Computed values

* silicon (100)-(2×1) whose dimers each hold one OH and one hydrogen, with all OH on the same side of the row, etch step (*Si)2(*SiH)Si(OH) + HCl(g) → (*Si)2(*SiH)SiCl + H2O(g) (HCl replacing OH), surface unit cell of 1.18 nm²: transition-state theory on ωB97M-V//r²SCAN+rVV10 with a CCSD(T) cluster correction (remark: r2SCAN+rVV10 missed its lab check on barriers) lg(r/s⁻¹) per free surface site at 25 °C, starting from the gas at a pressure of 1 Torr -4.1, lg(r/s⁻¹) per free surface site at 250 °C, starting from the gas at a pressure of 1 Torr -1.4, lg(r/s⁻¹) per free surface site at 600 °C, starting from the gas at a pressure of 1 Torr 0.0, log10(k/s⁻¹) from the adsorbed state at 25 °C -0.3, log10(k/s⁻¹) from the adsorbed state at 250 °C 5.1, log10(k/s⁻¹) from the adsorbed state at 600 °C 8.0
* hydrogen-terminated Si(001)-2×1 surface, reaction SiHCl3(g) + H* → SiHCl2* + HCl(g) (exchange with a surface group; the two bonds swap partners) at a surface Ge atom next to Si, surface cell area 2.36 nm²: transition-state theory on rev-vdW-DF2//r²SCAN+rVV10 (remark: not checked against measurements) log rate (base 10, s⁻¹ per free site) with the gas at 1 Torr as the initial state, at 400 °C -8.3, log rate (base 10, s⁻¹ per free site) with the gas at 1 Torr as the initial state, at 600 °C -5.8, log rate (base 10, s⁻¹ per free site) with the gas at 1 Torr as the initial state, at 800 °C -4.2, log rate (base 10, s⁻¹ per free site) with the gas at 1 Torr as the initial state, at 1000 °C -3.1, log10(k/s⁻¹) from the adsorbed state at 400 °C 1.0, log10(k/s⁻¹) from the adsorbed state at 600 °C 3.7
* α-cristobalite SiO2(101) with 4.9 single silanols per nm², reaction Hf-O-H* + InMe3 → Hf-O-InMe2* + CH4 (next cycle's ligand exchange; following O-H* + HfCl4 → O-HfCl3* + HCl and then O-HfCl3* + H2O → O-HfCl2(OH)* + HCl and then O-HfCl2(OH)* + H2O → O-HfCl(OH)2* + HCl and then O-HfCl(OH)2* + H2O → O-Hf(OH)3* + HCl; the grafted Hf is bonded to one O and one OH of the surface), 1.63 nm² cell: transition-state theory on ωB97M-V//r²SCAN+rVV10 (remark: r2SCAN+rVV10 missed its lab check on barriers) log rate (base 10, s⁻¹ per free site) with the gas at 1 Torr as the initial state, at 100 °C 0.3, log rate (base 10, s⁻¹ per free site) with the gas at 1 Torr as the initial state, at 200 °C 0.1, log rate (base 10, s⁻¹ per free site) with the gas at 1 Torr as the initial state, at 300 °C 0.0, log rate (base 10, s⁻¹ per free site) with the gas at 1 Torr as the initial state, at 400 °C -0.1, log10(k/s⁻¹) from the adsorbed state at 100 °C 1.8, log10(k/s⁻¹) from the adsorbed state at 200 °C 4.0
* Si(001)-2x1:Cl containing one P atom in the subsurface position right below the reaction site, reaction SiCl2(g) + Cl* → SiCl3* (insertion in a surface bond) at a surface Si atom, surface cell area 2.36 nm²: transition-state theory on HSE06-D3(BJ)//r²SCAN+rVV10 (remark: not checked against measurements; its electronic state is in doubt) log rate (base 10, s⁻¹ per free site) with the gas at 1 Torr as the initial state, at 400 °C 2.4, log rate (base 10, s⁻¹ per free site) with the gas at 1 Torr as the initial state, at 600 °C 2.2, log rate (base 10, s⁻¹ per free site) with the gas at 1 Torr as the initial state, at 800 °C 2.1, log rate (base 10, s⁻¹ per free site) with the gas at 1 Torr as the initial state, at 1000 °C 2.0, log10 k_IS→TS (k in s⁻¹, IS = start of the path) at 400 °C 10.6, log10 k_IS→TS (k in s⁻¹, IS = start of the path) at 600 °C 10.8
* otherwise H-covered Si(001)-2×1, reaction Si2H6(g) → SiH3* + SiH3* (dissociative adsorption; SiH3 goes to the As atom and SiH3 to the Si atom) at the two atoms of one dimer (bare Si and bare As), 2.36 nm² cell: transition-state theory on HSE06-D3(BJ)//r²SCAN+rVV10 with a ωB97M-V cluster correction (remark: r2SCAN+rVV10 missed its lab check on barriers) log rate (base 10, s⁻¹ per free site) with the gas at 1 Torr as the initial state, at 400 °C 1.0, log rate (base 10, s⁻¹ per free site) with the gas at 1 Torr as the initial state, at 600 °C 1.4, log rate (base 10, s⁻¹ per free site) with the gas at 1 Torr as the initial state, at 800 °C 1.7, log rate (base 10, s⁻¹ per free site) with the gas at 1 Torr as the initial state, at 1000 °C 2.0, log10(k/s⁻¹) from the adsorbed state at 400 °C 8.2, log10(k/s⁻¹) from the adsorbed state at 600 °C 9.2
* otherwise H-covered Ge(001)-2×1, reaction SiH3Cl(g) → SiH2Cl* + H* (dissociative adsorption) at the two atoms of one dimer (bare Ge and bare Ge), 2.56 nm² cell: transition-state theory on rev-vdW-DF2//r²SCAN+rVV10 (remark: r2SCAN+rVV10 missed its lab check on barriers) log rate (base 10, s⁻¹ per free site) with the gas at 1 Torr as the initial state, at 300 °C -0.3, log rate (base 10, s⁻¹ per free site) with the gas at 1 Torr as the initial state, at 400 °C 0.0, log rate (base 10, s⁻¹ per free site) with the gas at 1 Torr as the initial state, at 500 °C 0.3, log10(k/s⁻¹) from the adsorbed state at 300 °C 7.0, log10(k/s⁻¹) from the adsorbed state at 400 °C 7.7, log10(k/s⁻¹) from the adsorbed state at 500 °C 8.3
* β-Si3N4(0001) with 6.0 NH2 and 6.0 NH per nm², reaction N-InMe2* + NH3 → N-InMe(NH2)* + CH4 (co-reactant's ligand exchange; following N-H* + InMe3 → N-InMe2* + CH4; the grafted In is bonded to one N and two NH2 of the surface), 1.50 nm² cell: transition-state theory on r²SCAN+rVV10 (remark: this method missed its lab check on barriers) log rate (base 10, s⁻¹ per free site) with the gas at 1 Torr as the initial state, at 100 °C -8.6, log rate (base 10, s⁻¹ per free site) with the gas at 1 Torr as the initial state, at 200 °C -6.3, log rate (base 10, s⁻¹ per free site) with the gas at 1 Torr as the initial state, at 300 °C -4.7, log rate (base 10, s⁻¹ per free site) with the gas at 1 Torr as the initial state, at 400 °C -3.6, log10(k/s⁻¹) from the adsorbed state at 100 °C -3.2, log10(k/s⁻¹) from the adsorbed state at 200 °C 0.1
* H-covered 4H-SiC(0001), reaction AlCH3(g) + H* → AlH(CH3)* (insertion in a surface bond) at a surface Si atom, 0.98 nm² cell: transition-state theory on RPBE//r²SCAN+rVV10 (remark: not checked against measurements) log rate (base 10, s⁻¹ per free site) with the gas at 1 Torr as the initial state, at 1100 °C -0.4, log rate (base 10, s⁻¹ per free site) with the gas at 1 Torr as the initial state, at 1350 °C 0.2, log rate (base 10, s⁻¹ per free site) with the gas at 1 Torr as the initial state, at 1600 °C 0.6
* H-covered GaN(0001)-(2×2) surface with N adatoms, reaction GeH4(g) + H* → GeH3* + H2(g) (exchange with a surface group; the molecule's H atom bonds to the surface group's H atom, and the rest of the molecule stays on the surface) at a surface N adatom, surface cell area 1.05 nm²: transition-state theory on RPBE//r²SCAN+rVV10 (remark: not checked against measurements) log rate (base 10, s⁻¹ per free site) with the gas at 1 Torr as the initial state, at 700 °C -7.5, log rate (base 10, s⁻¹ per free site) with the gas at 1 Torr as the initial state, at 900 °C -5.7, log rate (base 10, s⁻¹ per free site) with the gas at 1 Torr as the initial state, at 1100 °C -4.3
* a-HfO2 surface, no adsorbates, ligand transfer O* + SO2Cl2 → O-SO2Cl* + Cl*, which hands Cl to a top Hf atom (originally bonded to 5 O), surface unit cell of 1.19 nm²: transition-state theory on rev-vdW-DF2//r²SCAN+rVV10 (remark: not checked against measurements; one patch of a glass that a learned potential made; this method's largest rise lies between other states) lg(r/s⁻¹) per free surface site at 150 °C, starting from the gas at a pressure of 1 Torr 4.6, lg(r/s⁻¹) per free surface site at 250 °C, starting from the gas at a pressure of 1 Torr 3.8, lg(r/s⁻¹) per free surface site at 350 °C, starting from the gas at a pressure of 1 Torr 3.2, log10(k/s⁻¹) from the adsorbed state at 150 °C 7.9, log10(k/s⁻¹) from the adsorbed state at 250 °C 8.6, log10(k/s⁻¹) from the adsorbed state at 350 °C 9.2
* fluorinated m-ZrO2(-111) with 18.0 F/nm², ligand transfer F* + SiCl2(CH3)2 → Cl* + SiFCl(CH3)2, which hands Cl to a top Zr atom (originally bonded to 5 F and 3 O), surface unit cell of 1.33 nm²: transition-state theory on HSE06-D3(BJ)//r²SCAN+rVV10 (remark: r2SCAN+rVV10 missed its lab check on barriers; the products lie above the transition state; the starting site has a lower form; the surface is metastable, as it has a lower form) lg(r/s⁻¹) per free surface site at 150 °C, starting from the gas at a pressure of 1 Torr -6.4, lg(r/s⁻¹) per free surface site at 250 °C, starting from the gas at a pressure of 1 Torr -5.1, lg(r/s⁻¹) per free surface site at 350 °C, starting from the gas at a pressure of 1 Torr -4.3, log10(k/s⁻¹) from the adsorbed state at 150 °C -2.7, log10(k/s⁻¹) from the adsorbed state at 250 °C 0.0, log10(k/s⁻¹) from the adsorbed state at 350 °C 1.8
* clean GaAs(001) β2(2×4), reaction PH3(g) → PH2* + H* (dissociative adsorption) at the two atoms of one dimer (bare As and bare As), one of the top dimers, in-plane cell area 2.55 nm²: transition-state theory on r²SCAN+rVV10 (remark: this method missed its lab check on barriers) log rate (base 10, s⁻¹ per free site) with the gas at 1 Torr as the initial state, at 400 °C -4.1, log rate (base 10, s⁻¹ per free site) with the gas at 1 Torr as the initial state, at 550 °C -2.8, log rate (base 10, s⁻¹ per free site) with the gas at 1 Torr as the initial state, at 700 °C -2.0, log10(k/s⁻¹) from the adsorbed state at 400 °C 0.7, log10(k/s⁻¹) from the adsorbed state at 550 °C 2.8, log10(k/s⁻¹) from the adsorbed state at 700 °C 4.3
* pristine α-MoO3(010), ligand transfer O* + SOCl2 → O-SOCl* + Cl*, which hands Cl to a top Mo atom (originally bonded to 6 O), surface unit cell of 1.29 nm²: transition-state theory on RPBE//r²SCAN+rVV10 (remark: not checked against measurements; a lower path may exist; the slab may be too thin) lg(r/s⁻¹) per free surface site at 150 °C, starting from the gas at a pressure of 1 Torr -33.4, lg(r/s⁻¹) per free surface site at 250 °C, starting from the gas at a pressure of 1 Torr -26.9, lg(r/s⁻¹) per free surface site at 350 °C, starting from the gas at a pressure of 1 Torr -22.5